Simulation summary

| compound | symmetry | case | functional | remark | result |
|---|---|---|---|---|---|
| amorphous phase of In-Ga-Zn-O with 1:1:2 cation stoichiometry | - | Zn atom (bonded to 4 O; 3.26 Å from the defect) at interstitial H (charge -1; as a hydroxyl; nearest metals Zn at 2.4 Å, Zn at 2.5 Å, In at 2.7 Å, Zn at 2.8 Å and Zn at 3.3 Å) | DFT-r2SCAN | not checked against measurements; a learned potential made the glass; metals trap two of the electrons, and in HSE06 such forms are almost never as stable as charge +1; includes a lasting rearrangement of the glass; without the cell's charged background, about 0.2 eV higher per unit of positive charge; with the core hole its sign may differ | Zn 1s XPS binding energy shift (initial-state approximation) referenced to the mean of all Zn sites in the defect-free film -0.07 eV; initial-state Zn 1s core-level shift (CLS) from the same atom's binding energy in the pristine structure -0.02 eV |
| Si2N2O | Cmc21 | N on O's site next to a vacancy of O, charge -1 | DFT-r2SCAN | - | ⟨q_Bader⟩ over 2 N atoms at 3.5 Å from the defect centre -2.30 e; Bader atomic charge at a single Si site (distance to defect centre: 3.7 Å) 3.12 e; ⟨q_Bader⟩ over 2 N atoms at 3.8 Å from the defect centre -2.31 e; Bader atomic charge at a single O site (distance to defect centre: 3.9 Å) -1.64 e |